DFT results

[DFT-PBEsol] CuCo (space group #194), uniaxially strained by +1.6% along [1-100], zero transverse strain: density of states N(E) averaged over approximately E_F ± 0.2 eV = 1.062 states/eV per atom, mean Fermi speed = 3.066 10⁵ m/s, spin polarization near the Fermi level = -67.11 %, largest local magnetic moment (spin contribution) = 1.539 μB, ΔE vs. the undeformed cell = 2.770 meV per atom, longitudinal stress in uniaxial tension (+) or compression (−) = 5.106 GPa
[DFT (LDA)] MoNb (space group #221): density of states N(E) averaged over approximately E_F ± 0.2 eV = 0.553 states/eV per atom, mean Fermi speed = 8.887 10⁵ m/s
[rSCAN] VTaCN (space group #25), uniaxially strained by +1.5% along [100], zero transverse strain: density of states N(E) averaged over approximately E_F ± 0.2 eV = 0.653 states/eV per atom
[DFT-PBE] ZnNiMg (space group #74), 12 GPa: density of states N(E) averaged over approximately E_F ± 0.2 eV = 0.409 states/eV per atom
[DFT-PBE] TaCrC2 (space group #123): density of states N(E) averaged over approximately E_F ± 0.2 eV = 0.425 states/eV per atom, mean Fermi speed = 3.716 10⁵ m/s, spin polarization near the Fermi level = 43.53 %, largest local magnetic moment (spin contribution) = 2.444 μB
[DFT-PBE] TiScN2 (space group #59), uniaxially strained by +2% along [010], zero transverse strain: density of states N(E) averaged over approximately E_F ± 0.2 eV = 0.319 states/eV per atom, ΔE vs. the undeformed cell = 5.648 meV per atom, longitudinal stress in uniaxial tension (+) or compression (−) = 8.525 GPa
[SCAN] Pt3CoGe2Si2 (space group #6): density of states N(E) averaged over approximately E_F ± 0.2 eV = 0.272 states/eV per atom
[DFT-PBEsol] ZrTiGeSi3 (space group C2), +1% biaxial strain in the (001) plane: density of states N(E) averaged over approximately E_F ± 0.2 eV = 0.343 states/eV per atom
[DFT-PBE] Bi2RuFeO6 (space group Pmm2) (remark: doubtful): density of states N(E) averaged over approximately E_F ± 0.2 eV = 0.366 states/eV per atom, spin polarization near the Fermi level = -67.27 %, largest local magnetic moment (spin contribution) = 3.557 μB
[DFT (LDA)] ZrTi (space group Pm-3m): density of states N(E) averaged over approximately E_F ± 0.2 eV = 2.171 states/eV per atom, mean Fermi speed = 3.069 10⁵ m/s
[DFT-r2SCAN] TiTaNb2Co4 (space group Amm2): density of states N(E) averaged over approximately E_F ± 0.2 eV = 0.828 states/eV per atom
[DFT-PBE] α-iron: density of states N(E) averaged over approximately E_F ± 0.2 eV = 0.935 states/eV per atom, mean Fermi speed = 4.195 10⁵ m/s, spin polarization near the Fermi level = 45.66 %, largest local magnetic moment (spin contribution) = 2.139 μB; vs experiment: ordered moment = 2.2 μB (for Fe, polarized neutron diffraction)